{"compound": "4H-SiC", "space_group": "P63mc", "system": "started as P63mc", "method": "r2SCAN meta-GGA", "remark": "doubtful: it includes the strain energy of another functional's geometry", "energy relative to the R3m structure [meV/atom]": 0.21}